Simulation summary

[MEAM (force field)] fcc Fe(001) surface (Fm-3m), d_slab = 5.2 Å (remark: not the ground state): specific surface energy = 2.36 J/m²; vs experiment: Fe (γ, Fm-3m): mean surface energy 2.1 J/m² (polycrystal)